Relaxed structures from a DFT study of an O vacancy near the interface of orthorhombic HfO2(100) on amorphous SiO2

They can include metastable forms and reference structures, such as a clean host or a free molecule. Learned potentials proposed many of the starting structures, and made any amorphous part.

A periodic cell (Hf50O173Si37, charge -1, net moment 1 μB), relaxed in r2SCAN:
260
Lattice="11.2608 0 0 0.0512 11.2991 0 0 0 25.829" pbc="T T T"
O 11.163 10.212 0.028
O 2.875 6.002 0.119
O 6.706 1.073 0.183
O 4.941 7.636 0.181
O 7.248 8.838 0.232
O 9.274 1.918 0.31
O 0.362 6.762 0.286
O 4.833 4.116 0.433
O 2.454 10.908 0.367
Hf 2.403 1.838 0.942
Hf 9.087 4.115 0.971
Hf 1.102 4.969 0.986
Hf 3.551 9.281 1.06
Hf 11.261 8.562 1.175
Hf 4.618 5.873 1.264
Hf 6.819 10.663 1.266
Hf 10.432 0.611 1.441
Hf 5.872 2.787 1.386
Hf 8.201 7.369 1.38
O 8.772 10.707 1.736
O 4.221 1.572 1.769
O 10.885 3.679 1.847
O 6.565 6.162 1.843
O 1.867 8.404 1.863
O 0.968 1.075 2.445
O 7.69 3.298 2.429
O 2.035 3.374 2.442
O 5.309 10.03 2.372
O 9.899 7.888 2.531
O 3.212 5.548 2.627
O 8.875 5.582 2.558
O 4.169 7.852 2.606
O 11.012 10.18 2.665
O 6.457 0.994 2.752
O 0.736 6.107 2.917
O 7.489 8.648 2.942
O 5.307 3.98 3.038
O 3.022 10.649 3.007
O 9.789 1.605 3.116
Hf 4.583 0.485 3.595
Hf 0.286 2.827 3.62
Hf 7.059 5.08 3.639
Hf 2.444 7.295 3.603
Hf 9.267 9.646 3.703
Hf 5.651 8.546 3.936
Hf 7.937 1.792 4.033
Hf 3.444 4.052 4.016
Hf 10.294 6.27 4.012
Hf 1.271 10.828 3.982
O 5.816 6.487 4.438
O 3.527 1.957 4.462
O 10.335 4.217 4.498
O 1.267 8.739 4.478
O 8.096 11.031 4.515
O 0.539 1.279 5.027
O 7.287 3.544 5.031
O 9.561 8.065 5.024
O 5.074 10.306 4.996
O 2.77 5.8 5.093
O 1.699 3.53 5.21
O 8.464 5.787 5.172
O 3.937 8.05 5.195
O 10.702 10.329 5.253
O 6.224 1.266 5.374
O 6.955 8.773 5.625
O 9.178 2.011 5.732
O 4.674 4.231 5.721
O 0.212 6.502 5.705
O 2.488 11.044 5.702
Hf 4.59 6.321 6.25
Hf 2.33 1.801 6.285
Hf 9.096 4.057 6.277
Hf 0.108 8.595 6.269
Hf 6.874 10.805 6.274
Hf 10.368 0.631 6.621
Hf 8.14 7.388 6.566
Hf 3.667 9.64 6.581
Hf 5.854 2.851 6.683
Hf 1.403 5.113 6.654
O 6.441 6.19 7.048
O 10.937 3.966 7.149
O 1.955 8.512 7.103
O 4.129 1.709 7.202
O 8.674 10.808 7.166
O 0.89 1.127 7.611
O 7.641 3.403 7.634
O 9.921 7.903 7.6
O 5.421 10.2 7.628
O 3.192 5.65 7.679
O 8.797 5.659 7.801
O 4.325 7.929 7.759
O 11.028 10.175 7.826
O 2.043 3.387 7.908
O 6.474 1.173 8.072
O 7.543 8.534 8.216
O 0.823 6.231 8.335
O 9.787 1.746 8.376
O 5.26 3.965 8.409
O 3.105 10.758 8.365
Hf 0.208 2.909 8.946
Hf 6.975 5.21 8.853
Hf 2.567 7.42 8.854
Hf 9.229 9.672 8.871
Hf 4.71 0.605 8.994
Hf 10.251 6.329 9.188
Hf 5.713 8.672 9.217
Hf 1.258 10.822 9.187
Hf 7.99 1.865 9.35
Hf 3.47 4.057 9.351
O 5.734 6.589 9.642
O 1.272 8.749 9.628
O 10.303 4.338 9.815
O 8.322 11.178 9.921
O 3.642 2.015 10.045
O 0.614 1.267 10.155
O 7.325 3.676 10.199
O 9.681 8.09 10.174
O 2.78 5.832 10.273
O 5.232 10.415 10.27
O 8.383 5.944 10.386
O 3.912 8.186 10.371
O 10.723 10.333 10.394
O 1.602 3.567 10.517
O 7.19 8.909 10.701
O 6.373 1.359 10.871
O 0.165 6.556 11.012
O 9.256 2.215 11.061
O 4.744 4.411 11.096
O 2.289 10.904 11.05
Hf 4.467 6.516 11.417
Hf 0.255 8.642 11.421
Hf 2.168 1.691 11.561
Hf 8.96 4.236 11.571
Hf 10.125 0.498 11.699
Hf 8.348 7.551 11.729
Hf 6.907 10.704 11.685
Hf 6.09 3.122 11.894
Hf 1.329 5.195 11.869
O 6.391 6.627 12.133
O 1.942 8.44 12.328
Hf 3.362 9.797 12.491
O 10.787 4.014 12.605
O 8.523 11.286 12.6
O 0.37 1.615 12.691
O 9.938 8.271 12.824
O 2.501 3.328 12.91
O 3.12 5.96 12.893
O 3.252 0.691 13.034
O 8.793 5.986 13.028
O 4.651 8.106 13.049
O 11.067 10.385 12.995
O 5.419 10.785 13.138
O 7.284 8.743 13.203
O 7.28 4.128 13.262
O 5.372 2.159 13.444
Si 6.149 7.643 13.435
Si 0.027 2.893 13.687
O 0.84 5.927 13.708
Si 4.674 0.79 13.848
Si 10.382 9.322 14.008
Si 7.727 5.439 14.133
Si 2.301 6.132 14.334
O 2.789 9.86 14.388
Si 2.085 3.397 14.514
O 6.57 6.551 14.596
O 10.162 2.297 14.701
O 0.345 8.679 14.841
O 9.207 9.634 15.094
O 2.628 4.78 15.184
O 2.571 7.398 15.286
Si 1.898 8.883 15.279
O 4.649 0.739 15.492
O 2.623 2.238 15.496
O 8.507 5.086 15.502
O 0.164 0.228 15.935
Si 10.6 1.606 16.105
Si 3.933 1.914 16.365
O 9.402 7.407 16.425
O 4.84 3.273 16.498
Si 9.126 8.995 16.594
Si 9.289 5.833 16.705
O 9.201 1.276 16.837
O 1.728 9.507 16.788
O 0.229 2.63 17.017
O 10.692 5.07 16.967
Si 0.481 10.469 17.155
O 7.319 3.092 17.262
O 7.675 9.209 17.356
O 10.347 9.656 17.441
Si 5.872 3.672 17.672
O 3.543 1.484 17.894
Si 8.45 2.18 17.938
Si 10.909 3.807 17.973
O 6.001 5.251 18.047
O 8.567 5.606 18.117
O 0.776 0.057 18.474
O 9.567 3.143 18.63
Si 6.966 8.942 18.82
O 7.739 1.149 18.941
O 5.398 2.907 19.013
Si 7.233 5.847 18.951
O 5.35 9.072 19.111
O 0.608 4.277 19.181
O 7.219 7.417 19.237
Si 4.162 1.924 19.333
O 1.13 6.884 19.59
O 7.68 9.947 19.86
Si 0.228 10.967 19.924
O 9.932 11.291 19.916
Si 8.301 0.097 20.024
O 0.471 9.388 20.043
O 4.72 0.633 20.112
Si 1.064 5.396 20.244
O 2.993 8.659 20.341
O 3.185 2.667 20.41
O 7.345 5.068 20.352
Si 1.442 8.204 20.491
Si 4.597 8.776 20.542
O 2.547 5.115 20.803
O 0.832 0.489 21.135
O 4.976 4.39 21.212
O 5.157 7.445 21.287
Si 3.46 3.942 21.405
O 7.965 0.709 21.452
Si 6.5 4.604 21.642
O 0.124 5.455 21.575
O 4.949 9.927 21.632
Si 4.617 0.207 21.676
O 0.976 7.888 22.013
O 7.146 3.218 22.147
O 3.167 0.47 22.267
Si 1.604 0.688 22.526
Si 7.164 1.641 22.458
O 5.662 1.055 22.575
O 6.468 5.762 22.782
Si 0.411 6.551 22.754
Si 5.439 7.023 22.832
O 3.252 3.736 23.002
O 1.315 2.156 23.143
O 4.06 6.686 23.585
O 10.328 6.69 23.632
O 1.208 10.886 23.638
O 6.154 8.222 23.684
O 8.035 1.47 23.806
O 1.597 6.187 23.776
Si 2.45 2.861 24.113
Si 2.794 6.938 24.601
O 3.277 1.738 24.905
O 2.637 8.467 25.105
Si 10.151 6.407 25.236
Si 5.871 8.677 25.195
Si 1.143 11.059 25.229
Si 7.887 1.94 25.308
O 1.854 3.572 25.496
O 10.647 4.771 25.521
O 5.202 10.1 25.588
O 7.391 3.435 25.659
O 0.584 1.226 25.754
O 8.602 5.87 25.782
O 9.655 7.959 25.812

A periodic cell (Hf50O173Si37, charge -1, net moment 1 μB), relaxed in r2SCAN:
260
Lattice="11.2608 0 0 0.0512 11.2991 0 0 0 25.829" pbc="T T T"
O 11.145 10.209 0.022
O 2.872 5.987 0.116
O 6.704 1.053 0.218
O 4.944 7.616 0.165
O 7.247 8.827 0.218
O 9.265 1.913 0.298
O 0.356 6.752 0.277
O 2.44 10.893 0.346
O 4.821 4.093 0.455
Hf 2.39 1.84 0.933
Hf 9.073 4.103 0.973
Hf 1.093 4.958 0.981
Hf 3.537 9.26 1.023
Hf 11.253 8.556 1.163
Hf 4.615 5.862 1.264
Hf 6.816 10.63 1.277
Hf 10.42 0.618 1.446
Hf 5.864 2.767 1.41
Hf 8.194 7.355 1.374
O 8.77 10.711 1.735
O 4.204 1.553 1.762
O 10.875 3.666 1.843
O 1.859 8.383 1.842
O 6.559 6.158 1.85
O 5.275 10.015 2.346
O 0.96 1.078 2.449
O 7.688 3.28 2.447
O 2.032 3.373 2.435
O 9.89 7.882 2.525
O 3.218 5.541 2.639
O 8.868 5.574 2.557
O 4.159 7.837 2.58
O 11.013 10.175 2.652
O 6.423 0.982 2.803
O 0.733 6.097 2.914
O 7.477 8.675 2.907
O 2.989 10.63 2.989
O 9.777 1.599 3.127
O 5.31 3.965 3.055
Hf 4.525 0.455 3.57
Hf 0.278 2.836 3.62
Hf 2.439 7.291 3.595
Hf 7.061 5.061 3.652
Hf 9.275 9.643 3.688
Hf 5.639 8.525 3.9
Hf 3.457 4.056 4.034
Hf 10.293 6.266 4.013
Hf 1.249 10.837 3.986
Hf 7.922 1.781 4.07
O 5.811 6.468 4.433
O 3.545 1.96 4.474
O 10.329 4.223 4.5
O 1.257 8.745 4.459
O 8.106 11.015 4.508
O 0.537 1.292 5.035
O 9.56 8.073 5.024
O 5.096 10.298 4.96
O 7.28 3.543 5.059
O 2.777 5.807 5.103
O 1.692 3.546 5.197
O 8.467 5.791 5.181
O 3.944 8.041 5.165
O 10.698 10.347 5.248
O 6.309 1.243 5.519
O 6.952 8.728 5.589
O 9.195 2.036 5.737
O 0.206 6.51 5.7
O 2.499 11.063 5.686
O 4.669 4.222 5.753
Hf 2.315 1.829 6.269
Hf 9.092 4.062 6.297
Hf 4.612 6.324 6.254
Hf 0.116 8.61 6.259
Hf 6.901 10.71 6.254
Hf 3.683 9.637 6.545
Hf 10.364 0.657 6.639
Hf 8.157 7.387 6.578
Hf 1.414 5.14 6.658
Hf 5.858 2.836 6.767
O 1.968 8.465 7.043
O 6.468 6.206 7.06
O 4.076 1.732 7.242
O 10.943 3.989 7.156
O 8.666 10.881 7.188
O 0.885 1.173 7.625
O 9.936 7.926 7.606
O 5.421 10.279 7.614
O 7.654 3.426 7.683
O 3.207 5.688 7.694
O 4.373 7.96 7.729
O 8.808 5.683 7.82
O 11.049 10.208 7.813
O 2.067 3.424 7.89
O 7.555 8.625 8.182
O 6.319 1.351 8.325
O 0.839 6.254 8.331
O 3.079 10.569 8.334
O 9.78 1.779 8.409
O 5.275 4.06 8.425
Hf 2.585 7.498 8.822
Hf 0.248 2.909 8.927
Hf 6.971 5.242 8.883
Hf 9.271 9.716 8.873
Hf 4.482 0.62 9.022
Hf 10.277 6.385 9.174
Hf 5.73 8.771 9.211
Hf 1.281 10.902 9.22
Hf 7.964 1.859 9.418
Hf 3.483 4.162 9.356
O 5.777 6.681 9.629
O 1.258 8.76 9.616
O 10.342 4.355 9.832
O 8.333 11.184 9.925
O 0.499 1.315 10.23
O 9.677 8.125 10.172
O 7.332 3.703 10.315
O 2.767 5.925 10.266
O 3.933 8.281 10.338
O 5.263 10.52 10.285
O 4.059 2.209 10.389
O 8.442 5.956 10.38
O 10.744 10.354 10.399
O 1.68 3.574 10.462
O 7.17 8.92 10.739
O 0.14 6.548 11.026
O 6.591 1.381 11.112
O 4.729 4.587 11.054
O 2.269 10.886 11.081
O 9.225 2.253 11.185
Hf 4.476 6.626 11.399
Hf 0.281 8.658 11.418
Hf 2.22 1.689 11.487
Hf 9.067 4.266 11.499
Hf 10.194 0.518 11.731
Hf 8.353 7.567 11.735
Hf 6.952 10.732 11.733
Hf 5.848 3.085 11.803
Hf 1.383 5.222 11.861
O 6.41 6.631 12.101
O 1.984 8.423 12.308
Hf 3.377 9.811 12.512
O 10.844 4.022 12.574
O 8.621 11.175 12.618
O 0.441 1.612 12.718
O 9.958 8.248 12.825
O 2.529 3.37 12.87
O 3.164 5.992 12.887
O 3.256 0.675 13.025
O 8.802 5.901 12.97
O 11.131 10.351 12.983
O 7.296 4.014 13.063
O 4.694 8.122 13.061
O 5.467 10.839 13.179
O 7.332 8.655 13.293
Si 6.171 7.577 13.447
O 5.238 2.265 13.469
Si 0.073 2.902 13.676
O 0.884 5.935 13.694
Si 4.66 0.826 13.858
Si 7.702 5.301 14.023
Si 10.403 9.31 13.998
Si 2.345 6.144 14.327
O 2.796 9.854 14.399
Si 2.122 3.416 14.478
O 6.529 6.379 14.529
O 10.195 2.303 14.679
O 0.359 8.658 14.841
O 9.232 9.634 15.083
O 2.674 4.787 15.165
O 2.597 7.399 15.297
Si 1.906 8.875 15.289
O 8.489 4.979 15.406
O 4.651 0.754 15.501
O 2.621 2.241 15.465
O 0.131 0.201 15.935
Si 10.593 1.598 16.09
O 9.347 7.353 16.319
Si 3.911 1.921 16.363
O 4.809 3.281 16.508
Si 9.236 5.775 16.61
Si 9.12 8.944 16.557
O 9.179 1.293 16.803
O 1.723 9.5 16.794
O 10.648 5.039 16.912
O 0.224 2.61 17.014
Si 0.455 10.437 17.15
O 7.288 3.089 17.266
O 7.673 9.161 17.33
O 10.343 9.581 17.428
Si 5.841 3.664 17.683
O 3.499 1.489 17.886
Si 8.434 2.18 17.923
Si 10.891 3.801 17.944
O 8.503 5.58 18.022
O 5.952 5.242 18.066
O 0.739 0.034 18.465
O 9.551 3.144 18.612
Si 6.967 8.913 18.799
O 7.739 1.143 18.932
Si 7.218 5.829 18.926
O 5.377 2.876 19.015
O 0.589 4.293 19.144
O 5.35 9.033 19.09
O 7.238 7.395 19.239
Si 4.131 1.905 19.326
O 1.126 6.883 19.583
O 7.666 9.937 19.83
Si 0.213 10.956 19.925
O 9.916 11.268 19.923
Si 8.285 0.084 20.015
O 4.675 0.598 20.089
O 0.47 9.382 20.061
Si 1.056 5.391 20.225
O 7.353 5.038 20.322
O 2.994 8.648 20.333
O 3.171 2.649 20.418
Si 1.443 8.195 20.492
Si 4.599 8.754 20.526
O 2.538 5.1 20.782
O 0.818 0.497 21.122
O 4.971 4.383 21.193
O 5.151 7.423 21.275
O 7.939 0.683 21.448
Si 3.455 3.935 21.395
Si 6.5 4.587 21.615
O 0.12 5.443 21.56
O 4.96 9.907 21.612
Si 4.596 0.181 21.657
O 0.987 7.866 22.014
O 7.138 3.199 22.126
O 3.147 0.422 22.263
Si 7.139 1.624 22.447
Si 1.59 0.679 22.516
O 5.631 1.052 22.546
Si 0.412 6.529 22.747
O 6.477 5.745 22.756
Si 5.441 6.999 22.818
O 3.252 3.733 22.994
O 1.318 2.151 23.131
O 4.065 6.653 23.574
O 10.328 6.67 23.626
O 1.173 10.887 23.63
O 6.154 8.2 23.669
O 7.987 1.454 23.81
O 1.597 6.155 23.769
Si 2.448 2.857 24.103
Si 2.796 6.908 24.587
O 3.272 1.735 24.899
O 2.64 8.442 25.078
Si 10.145 6.392 25.23
Si 5.871 8.662 25.178
Si 1.122 11.057 25.222
Si 7.866 1.925 25.315
O 1.845 3.568 25.483
O 10.636 4.758 25.522
O 5.199 10.083 25.569
O 7.369 3.418 25.674
O 0.575 1.224 25.755
O 8.591 5.856 25.777
O 9.648 7.944 25.804

A periodic cell (Hf50O173Si37, charge -1, net moment 1 μB), relaxed in r2SCAN:
260
Lattice="11.2608 0 0 0.0512 11.2991 0 0 0 25.829" pbc="T T T"
O 11.185 10.224 0.025
O 2.876 6.014 0.136
O 6.713 1.091 0.16
O 4.94 7.653 0.196
O 7.252 8.845 0.241
O 9.285 1.928 0.31
O 0.364 6.772 0.293
O 4.845 4.136 0.43
O 2.474 10.927 0.37
Hf 2.425 1.855 0.928
Hf 9.095 4.132 0.971
Hf 1.105 4.971 0.967
Hf 3.567 9.305 1.083
Hf 11.28 8.577 1.175
Hf 4.631 5.888 1.268
Hf 6.835 10.69 1.252
Hf 10.453 0.621 1.435
Hf 5.89 2.806 1.377
Hf 8.216 7.389 1.392
O 8.787 10.712 1.729
O 4.242 1.59 1.762
O 10.893 3.694 1.843
O 6.576 6.18 1.848
O 1.882 8.422 1.877
O 0.99 1.096 2.438
O 7.707 3.322 2.426
O 2.05 3.403 2.419
O 5.345 10.054 2.385
O 9.921 7.908 2.539
O 8.887 5.604 2.565
O 4.186 7.885 2.63
O 6.489 1.017 2.719
O 3.246 5.574 2.65
O 11.032 10.198 2.664
O 0.755 6.119 2.926
O 5.326 3.99 3.04
O 7.511 8.641 2.973
O 3.053 10.665 3.009
O 9.809 1.618 3.11
Hf 4.628 0.514 3.599
Hf 0.307 2.845 3.612
Hf 7.07 5.108 3.643
Hf 2.459 7.312 3.614
Hf 9.283 9.664 3.71
Hf 7.958 1.815 4.015
Hf 3.457 4.071 4.016
Hf 10.309 6.29 4.016
Hf 5.67 8.569 3.96
Hf 1.3 10.843 3.978
O 3.526 1.971 4.445
O 10.34 4.229 4.492
O 5.833 6.507 4.456
O 1.285 8.754 4.49
O 8.102 11.055 4.507
O 0.556 1.294 5.019
O 7.31 3.567 5.032
O 9.573 8.087 5.04
O 5.087 10.33 5.013
O 2.78 5.822 5.108
O 1.713 3.549 5.2
O 8.478 5.814 5.187
O 3.958 8.07 5.227
O 10.724 10.343 5.244
O 6.196 1.304 5.29
O 9.175 2.019 5.735
O 4.685 4.257 5.717
O 0.219 6.517 5.715
O 6.957 8.793 5.668
O 2.5 11.052 5.71
Hf 2.351 1.811 6.275
Hf 9.121 4.078 6.274
Hf 4.595 6.346 6.268
Hf 0.125 8.613 6.273
Hf 6.876 10.866 6.272
Hf 10.383 0.634 6.609
Hf 5.881 2.877 6.641
Hf 8.139 7.414 6.585
Hf 3.685 9.661 6.618
Hf 1.417 5.129 6.658
O 10.961 3.961 7.128
O 6.446 6.204 7.072
O 1.968 8.52 7.124
O 8.698 10.772 7.136
O 4.163 1.723 7.175
O 0.908 1.142 7.602
O 7.659 3.429 7.641
O 9.931 7.925 7.622
O 3.207 5.662 7.692
O 5.452 10.212 7.651
O 8.805 5.675 7.808
O 4.331 7.949 7.812
O 11.053 10.188 7.818
O 6.55 1.158 7.904
O 2.071 3.395 7.892
O 0.828 6.237 8.342
O 7.552 8.508 8.304
O 9.814 1.735 8.364
O 5.288 3.948 8.414
O 3.118 10.776 8.38
Hf 0.257 2.887 8.915
Hf 6.98 5.229 8.867
Hf 2.567 7.422 8.876
Hf 9.243 9.691 8.875
Hf 4.79 0.658 8.963
Hf 10.241 6.385 9.181
Hf 1.276 10.813 9.193
Hf 7.988 1.891 9.271
Hf 5.724 8.688 9.282
Hf 3.492 4.04 9.36
O 1.242 8.729 9.644
O 10.314 4.325 9.748
O 5.74 6.59 9.684
O 8.26 11.186 9.858
O 3.584 1.989 9.984
O 0.62 1.26 10.152
O 7.366 3.692 10.229
O 9.626 8.116 10.224
O 2.786 5.82 10.277
O 5.172 10.445 10.264
O 8.425 5.95 10.393
O 3.905 8.196 10.447
O 10.707 10.34 10.373
O 6.276 1.426 10.535
O 1.608 3.559 10.513
O 7.088 8.95 10.881
O 0.101 6.497 11.019
O 9.212 2.189 11.064
O 4.747 4.356 11.109
O 2.242 10.866 11.093
Hf 0.197 8.614 11.435
Hf 9.096 4.241 11.466
Hf 4.459 6.478 11.458
Hf 2.202 1.669 11.554
Hf 6.808 10.93 11.623
Hf 10.122 0.469 11.698
Hf 8.248 7.523 11.819
Hf 6.181 3.154 11.934
Hf 1.344 5.185 11.865
O 6.35 6.545 12.189
O 1.901 8.332 12.299
Hf 3.368 9.678 12.403
O 8.513 11.198 12.532
O 10.839 3.956 12.566
O 0.388 1.541 12.708
O 3.459 0.76 12.927
O 2.517 3.291 12.915
O 3.1 5.885 12.901
O 9.92 8.074 12.894
O 10.989 10.247 12.943
O 6.027 1.464 13.045
O 8.526 5.614 13.009
O 4.596 7.966 13.095
O 5.351 10.425 13.125
O 7.343 8.484 13.421
Si 6.087 7.524 13.539
Si 4.861 0.586 13.735
Si 0.048 2.842 13.68
O 6.565 4.026 13.708
O 0.825 5.88 13.714
Si 10.342 9.205 14.015
Si 7.451 5.256 14.232
Si 2.285 6.091 14.343
O 2.74 9.855 14.287
Si 2.095 3.352 14.518
O 10.161 2.273 14.683
O 6.388 6.444 14.718
O 0.337 8.636 14.847
O 9.205 9.607 15.102
O 2.604 4.741 15.203
Si 1.9 8.87 15.227
O 2.575 7.383 15.254
O 4.803 0.814 15.352
O 2.666 2.181 15.469
O 8.392 5.038 15.54
O 0.162 0.204 15.915
Si 10.596 1.578 16.092
Si 4.013 1.895 16.291
O 9.372 7.368 16.402
O 4.857 3.286 16.464
Si 9.129 8.957 16.598
Si 9.238 5.792 16.684
O 1.762 9.51 16.734
O 9.198 1.24 16.816
O 10.646 5.017 16.903
O 0.226 2.601 17.006
Si 0.498 10.439 17.127
O 7.324 3.062 17.233
O 7.694 9.197 17.381
O 10.377 9.605 17.423
Si 5.891 3.672 17.642
O 3.66 1.405 17.816
Si 8.443 2.144 17.916
Si 10.884 3.786 17.943
O 6.03 5.244 18.035
O 8.595 5.598 18.145
O 0.796 0.019 18.453
O 9.557 3.105 18.612
Si 6.977 8.929 18.84
O 7.726 1.113 18.916
O 5.418 2.903 18.981
Si 7.248 5.835 18.96
O 5.359 9.064 19.119
O 0.565 4.286 19.153
Si 4.203 1.891 19.278
O 7.223 7.404 19.257
O 1.116 6.875 19.582
O 7.685 9.933 19.888
Si 0.232 10.951 19.903
O 9.938 11.286 19.876
Si 8.308 0.087 20.014
O 0.46 9.373 20.044
O 4.759 0.625 20.099
Si 1.046 5.384 20.226
O 3.195 2.643 20.327
O 2.988 8.646 20.319
O 7.347 5.058 20.363
Si 1.438 8.192 20.483
Si 4.59 8.766 20.54
O 2.537 5.081 20.751
O 0.832 0.469 21.121
O 4.969 4.373 21.177
Si 3.455 3.909 21.344
O 5.145 7.44 21.296
O 7.998 0.732 21.435
Si 6.483 4.595 21.64
O 0.135 5.446 21.579
O 4.921 9.919 21.634
Si 4.626 0.205 21.663
O 0.993 7.876 22.01
O 3.175 0.508 22.236
O 7.127 3.213 22.157
Si 1.608 0.685 22.508
Si 7.179 1.635 22.452
O 5.688 1.022 22.572
O 6.44 5.747 22.784
Si 0.42 6.546 22.756
Si 5.429 7.021 22.842
O 3.24 3.707 22.944
O 1.299 2.146 23.131
O 4.053 6.697 23.603
O 10.335 6.702 23.632
O 1.241 10.883 23.633
O 6.156 8.215 23.694
O 8.06 1.477 23.797
O 1.597 6.19 23.792
Si 2.444 2.861 24.083
Si 2.788 6.952 24.618
O 3.281 1.749 24.884
O 2.63 8.48 25.124
Si 10.157 6.425 25.237
Si 5.875 8.684 25.202
Si 1.167 11.068 25.224
Si 7.905 1.954 25.296
O 1.86 3.586 25.466
O 10.651 4.783 25.512
O 7.409 3.45 25.65
O 5.211 10.11 25.592
O 0.601 1.235 25.745
O 8.61 5.889 25.79
O 9.666 7.978 25.817
